BaSrCu₂Se₂F₂ (P4mm); DFT-r2SCAN; maximum polar LO phonon wavenumber: 368 1/cm
ZnTeO₄ (Pnc2); DFT-r2SCAN; maximum polar LO phonon wavenumber: 794 1/cm
MgCdTeSe (R3m); r2SCAN and r2SCAN+rVV10; maximum polar LO phonon wavenumber: 279 1/cm
Cd4ZnS5 (R3m); DFT-r2SCAN; maximum polar LO phonon wavenumber: 330 1/cm
CaLa2MoO6 (P21/c); r2SCAN+U and HSE06; maximum polar LO phonon wavenumber: 657 1/cm
In3PO4 (P63); DFT-r2SCAN; maximum polar LO phonon wavenumber: 1011 1/cm
BaLa2O4 (Cmcm); DFT-r2SCAN; maximum polar LO phonon wavenumber: 524 1/cm
Ta₂Ru₃Sn₂ (R3m); DFT-r2SCAN; maximum polar LO phonon wavenumber: 279 1/cm